Within DFT (LDA), Sn$_\text{Zn}$ in hexagonal Mg$_5$Zn$_3$ (space group No. 193) (1 of 12 replaced) is found to have an electronic density of states near the Fermi level (within about 0.4 eV) of 0.372 states/eV per atom.
V$_\text{Au}^{0}$ in cubic La$_4$Pt$_3$Au (space group No. 221) (pure-element reservoirs, 32-atom supercell) was studied in DFT-PBEsol, where its E$_f$ equals 1.3 eV.
A (110) slab of tetragonal Y$_5$PtZn$_4$ (space group No. 123) (7.5-Å-thick slab) was studied in r2SCAN+SOC, where its electronic density of states near the Fermi level (within about 0.2 eV) equals 0.865 states/eV per atom.
monoclinic SrNi$_2$F$_6$ (space group No. 12) was studied in DFT-r2SCAN, where its maximum local spin moment equals 1.757 Bohr magnetons and its 50th-percentile optical transition energy equals 13.90 eV.
Within DFT-r2SCAN, a (10$\bar{1}$1) slab of rhombohedral Co$_2$Ni$_3$ (space group No. 166) (8.4-Å-thick slab) is found to have a magnetic moment of 1.2 μB/atom.
Within DFT-HSE06, a (101) slab of tetragonal Pt$_2$Ag$_3$ (space group No. 139) (11.0-Å-thick slab) is found to have a calculated band gap of 0.0 eV.
A neutral N interstitial in La4Si3 (space group I-43d) (28-atom cell, La-rich) was studied in DFT (LDA) (remark: doubtful: it includes the strain energy of another functional's geometry), where its E$_f$ equals -1.8 eV.
Within DFT-HSE06, a (100) slab of tetragonal CdHg$_4$Se$_2$Te$_3$ (space group No. 119) (4.5-Å-thick slab) is found to have a calculated band gap of 1.8 eV.
A (110) slab of CrB-type YGe (3.9-Å-thick slab) was studied in DFT-r2SCAN, where its average nearest-neighbour interatomic distance equals 2.855 Å, its film thickness (nucleus to nucleus) equals 2.341 Å and its minimum distance between any two atoms equals 2.786 Å.
K5F4Cl (space group R-3m) was studied in MN12-SX, where its calculated widest band gap in the vicinity of the Fermi level equals 5.382 eV and its calculated ε(lowest unoccupied) − ε(highest occupied) equals 5.382 eV.
Within r2SCAN+rVV10, a neutral S vacancy (site 3 of 3) in Mg2Zn2S3Se (space group Pm) (32-atom cell, from the pure elements) (remark: doubtful: it includes the strain energy of another functional's geometry) is found to have an E$_f$ of 4.4 eV.
A (111) slab of cubic Hf$_2$Rh$_6$C (space group No. 225) (18.3-Å-thick slab) was studied in DFT-PBEsol, where its WF equals 5.2 eV.
Within r2SCAN+rVV10, rhombohedral RhTe$_6$I$_3$ (space group No. 167) is found to have a calculated widest band gap in the vicinity of the Fermi level of 1.113 eV and a calculated ε(lowest unoccupied) − ε(highest occupied) of 1.113 eV.
monoclinic SnGePb$_3$Si$_3$ (space group No. 8) was studied in DFT-r2SCAN (remark: doubtful: the cell and its end members may not have kept one structure), where its excess enthalpy over a mechanical mixture of P$\bar{4}$2m SnGeSi$_6$ and P$\bar{4}$2m SnGePb$_6$ equals 168.7 meV/atom.
Within r2SCAN+rVV10, a (10$\bar{1}$0) slab of hexagonal CoNiGe (space group No. 189) (5.7-Å-thick slab) is found to have a magnetic moment of 0.6 μB/atom.
Sr2ZnAsBi (space group P-1) was studied in DFT-r2SCAN, where its cell length a equals 4.540 Å, its lattice parameter b equals 7.743 Å and its c lattice constant equals 9.559 Å.
Within SevenNet-l3i5 (machine-learned potential), trigonal IrNi$_2$Sb$_6$ (space group No. 162) (remark: doubtful: it relaxed to a cell whose proportions differ from the given one's by over 8%) is found to have a formation energy of -0.3 eV per atom.
monoclinic Cu$_4$ZnAl (space group No. 12) was studied in vdW-DF2 (remark: doubtful), where its electronic density of states near the Fermi level (within about 0.4 eV) equals 0.260 states/eV per atom.
Within DFT-PBEsol, a (001) slab of monoclinic CuZrF$_6$ (space group No. 12) (4.1-Å-thick slab) is found to have a VBM depth below vacuum of 8.9 eV.
Within DD-r2SCANH, monoclinic ScInS$_3$ (space group No. 9) is found to have a calculated widest band gap in the vicinity of the Fermi level of 3.039 eV and a calculated ε(lowest unoccupied) − ε(highest occupied) of 3.039 eV.
Within EAM (force field), a (11$\bar{2}$0) slab of hexagonal Co$_2$PdNi (space group No. 187) (3.8-Å-thick slab) is found to have a surface energy σ of 2.0 J/m2.
V$_\text{Fe}^{0}$ (site 3 of 5) in monoclinic Fe$_5$Co$_3$B$_8$ (space group No. 6) (periodic cell with 32 atoms) was studied in DFT-r2SCAN, where its electronic density of states near the Fermi level (within about 0.4 eV) equals 0.479 states/eV per atom, its spin polarization ratio near the Fermi energy equals -25.49 %, its net magnetic moment of the simulation cell (spin only) equals 13.49 Bohr magnetons and its maximum local spin moment equals 1.960 Bohr magnetons.
Ga$_\text{Al}$ (next to 3 Ag, 5 Al and 5 Cu) in monoclinic AgCu$_2$Al$_5$ (space group No. 8) (1 of 15 replaced) was studied in DFT (LDA), where its electronic density of states near the Fermi level (within about 0.4 eV) equals 0.287 states/eV per atom.
Within DFT-r2SCAN, Mn$_\text{Ru}^{0}$ in tetragonal MnRu$_2$As (space group No. 123) (periodic cell with 32 atoms) (remark: doubtful) is found to have an average outward relaxation of the first-neighbor shell around the defect of 0.013 Å and a greatest distance moved by any host atom of 0.063 Å.
Ba4TeSe3S4 (space group Cm) was studied in rev-vdW-DF2, where its cell volume per atom equals 31 Å³/atom.
Within DFT-HSE06, a (001) slab of monoclinic KAuS$_3$ (space group No. 15) (13.8-Å-thick slab) is found to have a conduction band minimum below the vacuum level of 2.6 eV.
Within DFT (LDA), a (010) slab of orthorhombic Pd$_5$Sn (space group No. 65) (11.4-Å-thick slab) is found to have an electronic density of states near the Fermi level (within about 0.2 eV) of 0.964 states/eV per atom.
A (110) slab of tetragonal NaH$_3$ZnO$_3$ (space group No. 106) (7.6-Å-thick slab) was studied in DFT-PBEsol, where its VBM depth below vacuum equals 6.2 eV.
Mg2CrMn3S8 (space group R-3m) was studied in DFT-PBEsol, where its cell length a equals 6.965 Å and its c lattice constant equals 17.31 Å.
orthorhombic MgCd$_2$S$_3$ (space group No. 36) was studied in DFT-r2SCAN, where its formation energy equals -1.1 eV per atom.
Within SevenNet-l3i5 (machine-learned potential), orthorhombic Ta$_{14}$MoW (space group No. 65) is found to have an arithmetic mean of the Voigt and Reuss shear moduli of 28.25 GPa, a Hill Young's modulus E$_H$ of 80.99 GPa, a max. Γ phonon freq. (computed cell) of 167.2 cm-1, an excess enthalpy over a mechanical mixture of Cmmm Ta$_7$Mo and Cmmm Ta$_7$W of -0.824 meV/atom, a ν$_H$ of 0.433 and a longitudinal sound speed in the polycrystalline material of 3.855 km s⁻¹.
Within DFT-HSE06, the (110) surface of VO2 (space group Cmcm) (9.3 Å film) is found to have a conduction band minimum below the vacuum level of 3.6 eV.